Relaxed structures from a DFT study of the reaction O-H* + ZnCl2 → O-ZnCl* + HCl (first ligand exchange) on hydroxylated monoclinic HfO2(-111), with 2.3 terminal OH and 2.3 bridging OH per nm²

They can include metastable forms, forms that only their symmetry keeps from distorting, and reference structures, such as a clean host or a free molecule. Many lattices were held, and may come from another functional. Learned potentials proposed many of the starting structures, and made any amorphous part.

A slab (1 Cl, 11 H, 36 Hf, 78 O and 1 Zn atoms), relaxed in r2SCAN+rVV10 with the first 45 atoms held:
127
Lattice="11.8704 0 0 -4.9449 11.0328 0 0 0 27.5" pbc="T T F"
H 5.751 0.775 6.004
H 0.148 4.439 6
H 6.411 8.122 6.001
O 6.536 0.742 6.556
O 0.933 4.409 6.553
O 7.196 8.091 6.554
H 7.313 2.317 6.789
H 1.708 5.995 6.787
H -3.897 9.674 6.787
O 7.827 3.063 7.194
O 2.221 6.74 7.193
O -3.384 10.418 7.194
O 10.59 0.437 7.717
O 4.985 4.115 7.717
O -0.62 7.793 7.717
O 4.18 0.523 7.891
O -1.425 4.201 7.891
O 4.84 7.878 7.891
O 1.743 1.992 8.309
Hf 9.5 2.307 8.263
O 8.008 5.67 8.308
Hf 3.895 5.984 8.263
O 2.403 9.348 8.307
Hf -1.71 9.662 8.263
Hf 6.26 0.164 8.485
O 8.253 0.694 8.528
Hf 3.756 2.563 8.468
Hf 0.655 3.841 8.484
O 2.648 4.372 8.528
Hf -1.849 6.241 8.467
Hf 6.92 7.519 8.484
O -2.957 8.05 8.527
Hf 4.416 9.918 8.467
Hf 0.508 0.409 8.787
Hf 6.774 4.087 8.787
Hf 1.168 7.764 8.787
O 5.817 2.115 9.188
O 0.213 5.793 9.187
O 6.478 9.47 9.187
O -0.555 2.245 9.378
O 5.71 5.923 9.378
O 0.105 9.6 9.378
O 8.502 3.201 9.728
O 2.897 6.879 9.728
O -2.708 10.556 9.728
O 3.709 2.787 10.432
O -1.907 6.452 10.433
O 4.372 10.138 10.44
O 6.619 0.144 10.798
O 1.008 3.841 10.774
O 7.284 7.525 10.79
O 0.2 0.292 10.946
O 6.473 3.977 10.94
O 0.866 7.658 10.947
Hf 5.493 1.975 11.294
Hf -0.108 5.656 11.282
Hf 6.154 9.337 11.292
Hf -0.273 2.289 11.526
Hf 6.002 5.967 11.53
O 4.22 0.413 11.561
O -1.393 4.089 11.59
O 4.88 7.772 11.564
Hf 0.377 9.64 11.592
O 9.625 1.668 11.712
O 4.039 5.369 11.706
O -1.6 9.035 11.683
Hf -2.693 10.866 11.735
Hf 8.505 3.487 11.761
Hf 2.905 7.182 11.763
Hf 8.35 0.104 11.997
Hf 2.766 3.81 11.976
Hf -2.85 7.466 11.999
O 1.76 1.827 12.312
O 8.029 5.469 12.348
O 2.42 9.152 12.372
O 7.224 1.945 12.517
O 1.637 5.633 12.501
O -3.975 9.312 12.562
O 4.548 2.978 12.849
O -1.075 6.645 12.829
O 5.189 10.267 12.881
O -0.282 2.589 13.544
O 6.044 6.364 13.546
O 0.368 9.924 13.617
O -2.355 10.932 13.825
O 8.752 3.529 13.939
O 3.227 7.209 13.931
O 2.457 3.688 14.073
O -3.216 7.321 14.107
O 3.083 11.027 14.093
Hf 1.46 1.717 14.445
Hf 7.754 5.42 14.51
Hf 2.092 9.056 14.52
O 0.032 5.038 14.745
Hf -3.512 9.386 14.74
O 0.232 0.15 14.828
O 5.554 1.375 14.814
Hf 7.561 1.906 14.816
Hf 4.451 3.136 14.827
Hf 2.014 5.616 14.821
Hf -1.086 6.831 14.785
Hf 5.163 10.601 14.827
Hf -1.264 3.465 15.029
Hf 5.073 7.238 15.031
O 0.927 7.423 15.017
O 6.486 3.785 15.093
O -1.492 8.788 15.149
O 6.4 8.835 15.1
Hf -0.723 10.796 15.193
O 9.669 1.571 15.397
O 4.134 5.294 15.433
O 3.203 1.689 15.536
O 3.939 9.043 15.54
O -2.329 5.309 15.57
O 0.409 2.689 16.077
O 6.626 6.308 16.098
O 1.049 10.047 16.132
O -2.599 10.383 16.438
H 0.939 3.442 16.469
H 1.563 10.79 16.543
O 7.348 1.32 16.742
O 1.761 4.931 16.713
Zn 5.741 4.839 16.807
H 1.923 0.108 16.86
H 8.145 1.277 17.278
H 2.534 4.78 17.269
Cl 4.726 3.328 17.913

A slab (1 Cl, 11 H, 36 Hf, 78 O and 1 Zn atoms), relaxed in r2SCAN+rVV10 with the first 45 atoms held:
127
Lattice="11.8704 0 0 -4.9449 11.0328 0 0 0 27.5" pbc="T T F"
H 5.751 0.775 6.004
H 0.148 4.439 6
H 6.411 8.122 6.001
O 6.536 0.742 6.556
O 0.933 4.409 6.553
O 7.196 8.091 6.554
H 7.313 2.317 6.789
H 1.708 5.995 6.787
H -3.897 9.674 6.787
O 7.827 3.063 7.194
O 2.221 6.74 7.193
O -3.384 10.418 7.194
O 10.59 0.437 7.717
O 4.985 4.115 7.717
O -0.62 7.793 7.717
O 4.18 0.523 7.891
O -1.425 4.201 7.891
O 4.84 7.878 7.891
O 1.743 1.992 8.309
Hf 9.5 2.307 8.263
O 8.008 5.67 8.308
Hf 3.895 5.984 8.263
O 2.403 9.348 8.307
Hf -1.71 9.662 8.263
Hf 6.26 0.164 8.485
O 8.253 0.694 8.528
Hf 3.756 2.563 8.468
Hf 0.655 3.841 8.484
O 2.648 4.372 8.528
Hf -1.849 6.241 8.467
Hf 6.92 7.519 8.484
O -2.957 8.05 8.527
Hf 4.416 9.918 8.467
Hf 0.508 0.409 8.787
Hf 6.774 4.087 8.787
Hf 1.168 7.764 8.787
O 5.817 2.116 9.188
O 0.213 5.793 9.187
O 6.478 9.47 9.187
O -0.556 2.245 9.378
O 5.71 5.923 9.378
O 0.104 9.6 9.378
O 8.502 3.201 9.728
O 2.897 6.879 9.728
O -2.708 10.556 9.728
O 3.701 2.772 10.431
O -1.907 6.448 10.435
O 4.371 10.133 10.437
O 6.615 0.146 10.787
O 1.005 3.827 10.776
O 7.277 7.523 10.789
O 0.207 0.291 10.942
O 6.471 3.983 10.941
O 0.863 7.654 10.936
Hf 5.495 1.982 11.29
Hf -0.113 5.654 11.288
Hf 6.15 9.333 11.291
Hf -0.27 2.279 11.541
Hf 0.387 9.632 11.537
O 4.221 0.413 11.592
O -1.382 4.09 11.605
Hf 5.997 5.968 11.562
O 4.878 7.77 11.577
O 9.631 1.676 11.694
O 4.027 5.361 11.695
O -1.6 9.04 11.681
Hf -2.697 10.856 11.744
Hf 8.508 3.506 11.761
Hf 2.911 7.17 11.756
Hf 8.362 0.116 11.985
Hf 2.753 3.797 11.976
Hf -2.854 7.462 11.99
O 1.769 1.8 12.34
O 2.429 9.148 12.347
O 8.024 5.489 12.353
O 7.238 1.955 12.49
O 1.629 5.624 12.492
O -3.988 9.307 12.556
O 4.537 2.995 12.832
O -1.062 6.68 12.835
O 5.216 10.303 12.874
O -0.272 2.55 13.567
O 5.99 6.321 13.585
O 0.374 9.895 13.563
O 8.813 3.521 13.918
O 3.193 7.185 13.929
O -2.381 10.9 13.901
O 8.028 0.003 14.063
O 2.423 3.658 14.071
O -3.164 7.366 14.103
Hf 1.476 1.709 14.496
Hf 7.704 5.396 14.547
Hf 2.127 9.036 14.486
O 5.6 1.393 14.717
O -0.009 5.069 14.709
Hf 7.597 1.936 14.78
Hf 4.493 3.208 14.796
Hf 1.98 5.606 14.79
Hf -1.103 6.877 14.797
Hf -3.563 9.332 14.751
Hf 5.155 10.59 14.826
O 0.259 0.114 14.932
O 6.496 3.759 14.938
Hf -1.263 3.477 15.027
O 0.895 7.451 14.995
Hf -0.576 10.846 15.031
Hf 4.976 7.098 15.145
O 6.329 8.785 15.116
O 9.671 1.566 15.407
O 4.048 5.22 15.384
O -1.551 8.938 15.404
O 3.913 9.047 15.467
O 3.27 1.661 15.568
O -2.322 5.341 15.567
O 6.728 6.302 16.046
O 0.424 2.721 16.085
O 1.085 10.077 16.083
H 0.938 3.471 16.494
H 1.607 10.826 16.483
O 7.297 1.351 16.709
O 1.688 5.033 16.717
O -3.636 9.11 16.925
Zn 6.863 7.857 17.161
H -2.746 8.927 17.244
H 8.077 1.313 17.271
H 2.46 5.04 17.292
Cl 4.827 7.605 17.965

A slab (1 Cl, 11 H, 36 Hf, 78 O and 1 Zn atoms), relaxed in r2SCAN+rVV10 with the first 45 atoms held:
127
Lattice="11.8704 0 0 -4.9449 11.0328 0 0 0 27.5" pbc="T T F"
H 5.751 0.775 6.004
H 0.148 4.439 6
H 6.411 8.122 6.001
O 6.536 0.742 6.556
O 0.933 4.409 6.553
O 7.196 8.091 6.554
H 7.313 2.317 6.789
H 1.708 5.995 6.787
H -3.897 9.674 6.787
O 7.827 3.063 7.194
O 2.221 6.74 7.193
O -3.384 10.418 7.194
O 10.59 0.437 7.717
O 4.985 4.115 7.717
O -0.62 7.793 7.717
O 4.18 0.523 7.891
O -1.425 4.201 7.891
O 4.84 7.878 7.891
O 1.743 1.992 8.309
Hf 9.5 2.307 8.263
O 8.008 5.67 8.308
Hf 3.895 5.984 8.263
O 2.403 9.348 8.307
Hf -1.71 9.662 8.263
Hf 6.26 0.164 8.485
O 8.253 0.694 8.528
Hf 3.756 2.563 8.468
Hf 0.655 3.841 8.484
O 2.648 4.372 8.528
Hf -1.849 6.241 8.467
Hf 6.92 7.519 8.484
O -2.957 8.05 8.527
Hf 4.416 9.918 8.467
Hf 0.508 0.409 8.787
Hf 6.774 4.087 8.787
Hf 1.168 7.764 8.787
O 5.817 2.116 9.188
O 0.213 5.793 9.187
O 6.478 9.47 9.187
O -0.556 2.245 9.378
O 5.71 5.923 9.378
O 0.104 9.6 9.378
O 8.502 3.201 9.728
O 2.897 6.879 9.728
O -2.708 10.556 9.728
O 3.704 2.78 10.433
O -1.907 6.461 10.438
O 4.366 10.123 10.434
O 6.617 0.151 10.78
O 1.007 3.83 10.779
O 7.274 7.501 10.788
O 0.206 0.297 10.941
O 6.475 3.985 10.939
O 0.863 7.654 10.937
Hf 5.491 1.98 11.29
Hf -0.121 5.66 11.292
Hf 6.162 9.327 11.289
Hf -0.262 2.28 11.54
Hf 0.39 9.64 11.535
O 4.218 0.417 11.587
O -1.382 4.089 11.601
Hf 5.993 5.966 11.567
O 4.883 7.765 11.606
O 9.632 1.675 11.689
Hf 8.513 3.49 11.74
O 4.024 5.363 11.694
Hf 2.905 7.17 11.747
O -1.584 9.042 11.691
Hf -2.705 10.846 11.759
Hf 8.361 0.113 11.978
Hf 2.753 3.797 11.981
Hf -2.855 7.488 12.006
O 1.773 1.801 12.344
O 8.038 5.478 12.346
O 2.432 9.144 12.344
O 7.238 1.958 12.49
O 1.629 5.628 12.496
O -3.98 9.298 12.508
O 4.553 3.009 12.838
O -1.073 6.675 12.848
O 5.21 10.306 12.856
O 0.412 9.964 13.548
O -0.265 2.557 13.565
O 6.009 6.273 13.616
O 8.809 3.525 13.902
O 3.202 7.183 13.923
O -2.39 10.909 13.926
O 8.035 0.013 14.057
O 2.438 3.662 14.077
O -3.191 7.336 14.131
Hf 1.477 1.69 14.499
Hf 7.779 5.353 14.46
Hf 2.108 9.055 14.483
O 5.609 1.415 14.736
O 0.001 5.065 14.73
Hf 7.598 1.936 14.789
Hf 4.5 3.211 14.801
Hf 1.976 5.597 14.8
Hf -1.103 6.888 14.812
Hf 5.157 10.589 14.8
O 0.234 0.109 14.91
Hf -3.541 9.315 14.895
Hf -1.247 3.469 15.036
O 6.524 3.789 15.02
O 0.913 7.446 14.973
O 6.282 8.716 15.028
Hf -0.584 10.846 15.037
Hf 4.917 7.14 15.088
O -1.45 8.913 15.276
O 9.671 1.57 15.394
O 4.071 5.233 15.416
O 3.892 9.062 15.471
O 3.277 1.678 15.568
O -2.325 5.308 15.565
O 0.424 2.711 16.093
O 6.766 6.284 16.146
O 1.093 10.083 16.079
H 0.942 3.453 16.507
H 1.615 10.828 16.487
O 7.32 1.347 16.72
O 1.698 5.022 16.726
H 6.478 5.594 16.76
O -3.601 9.143 16.831
Zn 6.805 8.171 17.189
H 8.111 1.289 17.264
H 2.471 5.029 17.3
Cl 4.835 7.542 17.904
